DFT results

Task: estimate the r2SCAN+U, at 300 K with vibrations result for CaCu3O4 [Pm-3n].
Answer: vibrationally corrected r²SCAN+U equilibrium volume at room temperature 10.85 A^3/atom

Q: What does HSE give for ordered chalcopyrite ZnSnP2?
A: The E_form is -0.3 eV/atom.
As measured, it has a formation enthalpy of -86.6 kJ/mol.